Crystal; Space group; Case; Functional; Remark; Result
Ge2SSe; P2_1/m, #11; freestanding sheet, 1 layer; r2SCAN; doubtful; hole mass (harmonic mean over directions) 0.269 m_e
Lu2AlScLa4O12; Cm, #8; -; PBEsol; doubtful; hole mass (harmonic mean over directions) 3.362 m_e
rhombohedral molybdenum disulfide; -; freestanding sheet, 2 layers; rSCAN; -; hole mass (harmonic mean over directions) 1.044 m_e
K4Se3S3; P1, #1; -; PBEsol; doubtful; hole mass (harmonic mean over directions) 1.838 m_e
bismuth bromide; P-31m, #162; freestanding sheet, 1 layer; PBE+D3; -; hole mass (harmonic mean over directions) 2.121 m_e
Sn2ZnMgO6; R3, #146; -; PBEsol; -; hole mass (harmonic mean over directions) 2.014 m_e
Sc4ZnMgN4F4; F-43m, #216; -; PBE; doubtful; hole mass (harmonic mean over directions) 3.061 m_e
Zn3CdO4; Pm, #6; -; mBJ; -; hole mass (harmonic mean over directions) 0.982 m_e
Cs2Pb2Cl3Br3; Amm2; -; PBE; -; hole mass (harmonic mean over directions) 0.274 m_e
BiSb3Te6; Cm, #8; freestanding sheet, 3 layers; PBE+D3(BJ); -; hole mass (harmonic mean over directions) 0.327 m_e
PdCs2F6; Fm-3m, #225; -; LDA; doubtful; hole mass (harmonic mean over directions) 5.313 m_e
WSeTe; Pnnm, #58; freestanding sheet, 1 layer; LDA; -; hole mass (harmonic mean over directions) 0.452 m_e
GaAlS3; R3c, #161; -; PBEsol; -; "hole mass (harmonic mean over directions) 0.599 m_e; shear modulus (Hill average) 45.89 GPa; Young's modulus (Hill average) 119.6 GPa; elastic constant C11 173.5 GPa; elastic constant C12 78.49 GPa; elastic constant C13 59.35 GPa"
germanium arsenide; -; freestanding sheet; r2SCAN; -; hole mass (harmonic mean over directions) 0.440 m_e
RbCs3O4; C2, #5; -; PBEsol; -; "hole mass (harmonic mean over directions) 1.659 m_e; highest zone-centre vibration of the computed cell 836.4 cm⁻¹; energy of mixing from CsO and RbO in the Immm structure 3.933 meV/atom"
Ti2N2ClBr; Pmm2; sheet, 1 layer; LDA; -; hole mass (harmonic mean over directions) 0.169 m_e
GaAlCs2S4; C2, #5; -; LDA; -; "hole mass (harmonic mean over directions) 1.810 m_e; highest zone-centre vibration of the computed cell 475.6 cm⁻¹; energy of mixing from CsGaS2 and CsAlS2 in the C2/c structure 1.163 meV/atom"
MoSnO5; Pmc2_1, #26; -; r2SCAN; doubtful; hole mass (harmonic mean over directions) 4.323 m_e
Zn2Mg2SeTe3; Pm, #6; -; PBEsol; -; "hole mass (harmonic mean over directions) 0.280 m_e; shear modulus (Hill average) 16.63 GPa; Young's modulus (Hill average) 44.28 GPa; highest zone-centre vibration of the computed cell 294.3 cm⁻¹"
ZrHfGeSiO8; I-4, #82; -; PBE; doubtful; hole mass (harmonic mean over directions) 1.528 m_e
SnGe2SeTe2; P3m1; -; GLLB-SC; doubtful; hole mass (harmonic mean over directions) 0.207 m_e
Ga6TeSe5; Cm, #8; -; PBE+D3(BJ); -; hole mass (harmonic mean over directions) 0.190 m_e
WSSe; R3m, #160; freestanding sheet, 3 layers; PBE+D3(BJ); doubtful: the gap is so narrow that the bands may be inverted; hole mass (harmonic mean over directions) 1.082 m_e
MoWSe4; C2/m, #12; freestanding sheet, 2 layers; vdW-DF-C09; -; hole mass (harmonic mean over directions) 1.357 m_e